DFT (LDA) gives Mn substituting for Ni in rammelsbergite (NiAs2) [Pnnm] (25% Mn) a lattice parameter a of 4.972 angstrom, a lattice parameter b of 5.798 angstrom, a cell parameter along the c axis of 3.188 angstrom, a ⟨d_NN⟩ (dopant site, 6-fold coordination) of 2.298 angstrom and a volume change per atom of -1.692 %. DFT-PBEsol gives an As substitutional on S (AsS) (next to 1 Cd and 3 Mg) in Cd2MgS3 [P3m1] (substituted fraction x = 1/12) a lattice parameter a of 4.096 angstrom, a cell parameter along the c axis of 10.08 angstrom, a ⟨d_NN⟩ (dopant site, 4-fold coordination) of 2.592 angstrom and a volume change per atom of 1.547 %.